- TlCu2VTe4 (Cc): DFT-HSE06 calculated E$_{g}$^dir 1.00 eV